the gas-phase dissociative ionization e⁻ + CoCl(tmeda) → CoCl + tmeda⁺ + 2 e⁻, tmeda: tetramethylethylenediamine | r2SCAN-D4//ωB97X-D3(BJ) (remark: not checked against measurements; the double hybrid and the other functionals disagree) | reaction threshold energy from thermochemistry at 0 K: 8.94 eV
nonpolar layered hexagonal AlN in which the layers are held flat, zinc substitutes for 18.8% of the cations and 6.25% of the nitrogen sites are left empty to compensate, zero pressure, one Al39Zn9N45 SQS | r2SCAN+rVV10 (remark: not checked against measurements) | unit-cell parameter a: 3.332 Å | cell length c: 4.183 Å
substitutional Ru on the W site in amorphous Ni55W45, site-averaged | RPBE on r2SCAN geometries (remark: not checked against measurements; a learned potential made the glass; only 1 site gave a value) | substitution energy relative to bulk Ru and bulk W: 0.08 eV
4H-SiC, Nb_C, Wyckoff 2a site, 4-fold coordinated by Si, mean neighbour distance 1.89 Å | r2SCAN with HSE06 band edges + a polaron self-interaction correction (remark: less sure for a partly filled d or f shell; a charge may not be stable; the host's gap may be too narrow) | ε(0/+) − Ev: 2.39 eV | donor ionization energy (0/+): 0.75 eV
reduced-density amorphous InGaZnO4 (ρ = 5.24 g cm⁻³), O atom (bonded to 2 In and 1 Ga; to 2 In, 1 Ga and 1 Zn without the defect; 3.06 Å from the defect) at an O vacancy holding two H (charge +2; as one H on metal and a hydroxyl; the missing O was bonded to 2 In and 1 Ga; nearest metals Ga at 1.8 Å, In at 2.3 Å, In at 2.4 Å, Ga at 3.2 Å and In at 3.4 Å) | r2SCAN (remark: not checked against measurements; a learned potential made the glass; without the cell's charged background, about 0.2 eV higher per unit of positive charge; with the core hole its sign may differ) | initial-state chemical shift of the O 1s binding energy from its mean in the defect-free film: 0.08 eV | change in the atom's initial-state O 1s binding energy on introducing the defect: 0.34 eV
Ni in place of one Mo atom 1.5 Å below the Si-terminated Mo3Si(110) surface | rev-vdW-DF2 | vertical position of Ni above the clean surface's outermost atoms: -1.67 Å | off-center displacement of Ni: 0.13 Å | distance between Ni and the closest Mo atom: 2.47 Å | distance between Ni and the closest Si atom: 2.57 Å | q_Bader(Ni): -0.27 e | maximum host-atom displacement Δr_max: 0.10 Å
cubic BN, nearest-neighbor V_B–V_N pair, charge +2, spin 1, about C3v symmetry, nucleus: B with 4 N at 1.56 to 1.57 Å, 3.86 Å from the atom with the most spin, mean of 6 alike | r2SCAN on HSE06 geometries (remark: in a test radical the isotropic part was over 25% off the all-electron value) | ¹¹B isotropic HFCC: 0.63 MHz | A_dip(¹¹B) (A∥ = A_iso + 2A_dip): 0.44 MHz
surface reaction WF2* + H* ⟶ WF* + HF* on the W(110) slab | optB88-vdW//rev-vdW-DF2 (remark: this method puts whole depositions too far uphill) | reaction energy for separately adsorbed reactants and products: 1.88 eV
neutral loss of SiH3 on electron ionization of gaseous Si2H5(NiPr2) (products: SiH2(NiPr2)⁺ + SiH3 + 2 e⁻), parent molecule: (diisopropylamino)disilane | r2SCAN-D4//ωB97X-D3(BJ) (remark: not checked against measurements) | reaction threshold energy from thermochemistry at 0 K: 8.99 eV
transition state of the gas-phase oxidative addition Ru(Me-amd)2(CO) + NH3 → RuH(Me-amd)2(NH2)(CO), singlet path; Me-amd: N,N'-dimethylacetamidinate | ωB97X-D3(BJ) | distance between the N and H atoms of the bond being broken: 1.69 Å | Mayer bond order of the scissile nitrogen–hydrogen bond: 0.25 | Ru-N distance (forming bond): 2.10 Å | Mayer bond index for the forming Ru-N bond: 0.76 | Ru-H distance (forming bond): 1.56 Å | Mayer bond index for the forming Ru-H bond: 0.70
the aqueous cleavage of the Si-N bond of Si(OH)3-N(SiH3)2 (a cluster model of silicon nitride) by HO2⁻ (keeping its O-O bond), 3 further explicit waters, etchant at 1 mol/L, associative path | LC-ωPBE-D3(BJ)/SMD//B3LYP-D4 (remark: this method missed its lab check; ωB97M-V's Si-N barriers are far below those from measured etch rates) | activation free energy at 25 °C (largest rise from the reactants or any earlier minimum): 72.4 kJ mol⁻¹ | log10(k_Eyring/s⁻¹) per bond at 25 °C with 1 mol/L etchant: 0.1
monoclinic (P21/c) HfO2 with Te on 12.5% of the cation sites, stress-free, one quasi-random Hf28Te4O64 cell | LDA (remark: not checked against measurements) | energy difference from the polar Pca2_1 phase, E − E(Pca2_1): -47.8 meV per formula unit
beta-Si3N4 (space group P63/m, no. 176), nearest-neighbor H_i–H_i pair, C3h-symmetric defect, net charge 0 | RPBE at r2SCAN's lattice | bond length r(H–H) in the defect center: 0.736 Å
amorphous SiBCN with 8 at.% H (Si28B24N54C8H10 model), reaction Si-C + NH3 → Si-NH2 + H-C of one molecule with one Si-C bond, single typical site: bond length 1.88 Å, Si under attack with 3 N and 1 C neighbors, departing C with 1 B and 3 Si neighbors and angles to the bond of 77°, 99° and 115° | rev-vdW-DF2 on r2SCAN+rVV10 geometries (remark: barely checked against measurements; the glass is a bond-switching model; other bonds change too; this glass's gap and easiest reactions may be those of defects; probably about 0.2 eV too low, to judge by coupled cluster on molecules; the highest of 2 saddles; the H passes by way of another atom; includes the molecule's move from another atom, where it may react more easily; a higher saddle may lie on the way; the search may have missed a lower form) | reaction barrier measured from the molecule's most stable state beside the bond: 3.66 eV
bare (111) face of platinum, H2 adsorbed, lateral cell area: 1.07 nm² | r2SCAN+rVV10 (remark: its electronic state is in doubt) | shortest H–Pt distance between the molecule and the surface (H in the molecule, Pt in the surface): 2.55 Å | net Bader charge of the adsorbed molecule: -0.01 e
TiAl (space group P4/mmm, no. 123), freestanding 1.02-nm-thick (001)-oriented thin film, orientation relative to the four-atom cell axes, 5 atomic planes with aluminum as the outermost plane on each side | RPBE on rescaled r2SCAN geometries (remark: this method missed its lab check on elements' work functions) | electron work function: 4.00 eV
wurtzite-structure (B4) CoO(0001) with 5.7 bridging OH per nm², standing in for the native oxide of cobalt, reaction Ru(dmbd)(CO)3 → C9H9O3Ru* + H* (by C-H scission; Ru(dmbd)(CO)3 = tricarbonyl(2,3-dimethylbutadiene)ruthenium), lateral cell area: 1.40 nm² | r2SCAN+rVV10 | H–O separation at the saddle point for the bond that forms: 1.25 Å | C–Co separation at the saddle point for the bond that forms: 2.26 Å | C–H separation at the saddle point for the bond that breaks: 1.40 Å | TS imaginary frequency (lower bound): 1168 cm^-1
Si-I, nearest-neighbor V_Si–V_Si pair, net magnetization 1 μB (q = +1), 0 μB (q = 0) | HSE06 (remark: may be a broken-symmetry spin state; such values missed their lab check) | lattice relaxation energy in charge state +1, starting from the relaxed structure of charge state 0: 0.08 eV | Huang-Rhys parameter for charge state +1, from the relaxed geometry of charge state 0: 4.6 | effective phonon frequency ħΩ for charge state +1 in the +1/0 configuration coordinate diagram: 18 meV | lattice relaxation energy in charge state 0, starting from the relaxed structure of charge state +1: 0.14 eV | Huang-Rhys parameter for charge state 0, from the relaxed geometry of charge state +1: 6.5 | effective phonon frequency ħΩ for charge state 0 in the +1/0 configuration coordinate diagram: 21 meV
gaseous OsF2⁺, sextet, cation of: osmium difluoride | ωB97M-V//ωB97X-D3(BJ) | E_elec(S = 3/2) − E_elec(S = 5/2): 0.19 eV
elementary step *SiCl → *Cl + *Si on Co(0001) | harmonic transition-state theory on optB88-vdW//rev-vdW-DF2 (remark: the same calculation in rev-vdW-DF2 missed its lab check on barriers) | log10 of the forward rate coefficient in s⁻¹ at 200 °C: 7.7 | log10 of the forward rate coefficient in s⁻¹ at 300 °C: 8.5 | log10 of the forward rate coefficient in s⁻¹ at 400 °C: 9.1 | log10 of the reverse rate constant in s⁻¹ at 300 °C, per site at unit coverages: 8.2
the reaction C2H4* → CH2CH* + H* on Si-terminated PtSi(011) (axes b < a < c) | harmonic transition-state theory on RPBE//rev-vdW-DF2 | log10 of the forward rate coefficient in s⁻¹ at 200 °C: -5.0 | log10 of the forward rate coefficient in s⁻¹ at 300 °C: -1.8 | log10 of the forward rate coefficient in s⁻¹ at 400 °C: 0.4 | log10 of the reverse rate constant in s⁻¹ at 300 °C, per site at unit coverages: -0.7 | log10 of the reaction probability per gas-surface collision at 300 °C: -8.0
iron-doped ZrO2, monoclinic P21/c polymorph, 18.8% cation-site substitution, 4.69% of O sites vacant as compensation, zero pressure, one Zr26Fe6O61 SQS | r2SCAN (remark: not checked against measurements; an electronic state is unsure) | calculated band-gap energy (counting any defect levels): 1.5 eV
bare Cu(100), ordered monolayer of the phosphonic acid C18H39O3P (R-PO(OH)2 → RPO3H* + ½ H2, R = octadecyl), 3.94 molecules per nm², 1 per cell | rev-vdW-DF2 (remark: this kind of calculation missed its lab check) | ML thickness (top atom of uncoated substrate to top atom of film, leaving out H): 18.5 Å
a-InGaO (In:Ga = 1:5), O atom (neighbours In at 2.06 Å (which has 6 O), In at 2.08 Å (5 O), In at 2.09 Å (5 O); 2.51 Å from the defect) at interstitial H (charge 0; as H on metal; nearest metals Ga at 2.2 Å, Ga at 2.9 Å, In at 3.1 Å, Ga at 3.3 Å and Ga at 3.3 Å) | LAK on r2SCAN geometries (remark: a learned potential made the glass; the structure isn't a minimum in HSE06; this form is never the stable one in HSE06) | isotropic component of the ¹⁷O hyperfine tensor: -24.8 MHz | principal value of A(¹⁷O) with the smallest magnitude: -18.8 MHz | oxygen-17 principal hyperfine parameter A of intermediate magnitude: -18.9 MHz | ¹⁷O hyperfine tensor eigenvalue of greatest magnitude: -36.7 MHz
gaseous ZrFCl3, name: trichlorofluorozirconium | binary-encounter-Bethe (BEB) theory on Hartree-Fock orbitals with an ωB97M-V threshold (remark: not checked against measurements; Hartree-Fock's electronic state may differ from DFT's) | electron-impact total ionization cross section (TICS) at 15 eV: 0.845 Å² | electron-impact total ionization cross section (TICS) at 20 eV: 3.94 Å² | electron-impact total ionization cross section (TICS) at 30 eV: 8.21 Å² | electron-impact total ionization cross section (TICS) at 50 eV: 11.9 Å² | electron-impact total ionization cross section (TICS) at 70 eV: 12.8 Å² | electron-impact total ionization cross section (TICS) at 100 eV: 12.6 Å²
CoCp(CO)2 adsorbed on bare Ge(100), with buckled dimers (p(2×2)), 0.78 intact molecules per nm² | ωB97M-V//r2SCAN+rVV10 (remark: the same calculation in r2SCAN+rVV10 missed its lab check) | adsorption energy E_ads (negative = exothermic): -1.30 eV
metathesis reaction HfCl4 + AlH(CH3)2 → HfHCl3 + Al(CH3)2Cl in the gas phase | collision-limit rate theory on r2SCAN-D4//ωB97X-D3(BJ) (remark: not checked against measurements; no saddle was found, and the real rate may be far lower) | base-10 logarithm of an upper limit to the limiting high-pressure rate constant k∞ in cm³ molecule⁻¹ s⁻¹ at 100 °C: -12.8 | base-10 logarithm of an upper limit to the limiting high-pressure rate constant k∞ in cm³ molecule⁻¹ s⁻¹ at 200 °C: -11.9 | base-10 logarithm of an upper limit to the limiting high-pressure rate constant k∞ in cm³ molecule⁻¹ s⁻¹ at 300 °C: -11.3 | base-10 logarithm of an upper limit to the limiting high-pressure rate constant k∞ in cm³ molecule⁻¹ s⁻¹ at 400 °C: -10.9
aqueous conversion of [Cu(H2O)4]⁺ and CH5N into [Cu(CH5N)(H2O)3]⁺ and H2O, ligand, in any protonation state: methylamine | r2SCAN-D4/SMD//B3LYP-D4 with no outer waters (remark: the same calculation in ωB97M-V/SMD missed its lab check; the method's mean absolute error on like measurements is 8.8 log units) | log₁₀ K_bind (25 °C): 7.9
R3m InGaZnO4 with 25% of the Zn atoms replaced by Be (3.1×10²¹ cm⁻³), crystalline, separate Ga and Zn layers, periodic dopants (q = 0), cell fixed to the undoped r2SCAN lattice | r2SCAN (remark: not checked against measurements) | mean stress-free linear lattice strain: -0.994 % | (c − c₀)/c₀ expected on cell optimisation: -1.894 % | linear strain transverse to c on releasing the cell constraint: -0.544 % | linear lattice dilation per unit dopant density: -3.24 Å³ | calculated ΔEg from dopant-induced strain only: 0.138 eV
β-Ga2O3, Sc_Ga, oct. Ga site, uncharged, defect conc. 1E20/cm³ | HSE06 (partly with r2SCAN force constants) + T-matrix and Boltzmann transport (remark: the same calculation in r2SCAN missed its lab check; the longest shear waves are probably too slow) | mean phonon relaxation rate due to defect scattering at 1 THz: 0.051 ns⁻¹
substitutional Si impurity at a lattice site 2.1 Å beneath the (0001) surface of Ru | rev-vdW-DF2 | vertical position of Si above the clean surface's outermost atoms: -2.07 Å | off-center displacement of Si: 0.02 Å | distance between Si and the closest Ru atom: 2.55 Å | q_Bader(Si): 0.56 e | maximum host-atom displacement Δr_max: 0.05 Å
Ti-doped zinc-blende Al0.75Sc0.25N (18.8% of cation sites) with 6.25% compensating cation vacancies, zero pressure, one Al24Sc12Ti9N48 SQS | r2SCAN+rVV10 (remark: not checked against measurements) | unit-cell parameter a: 4.533 Å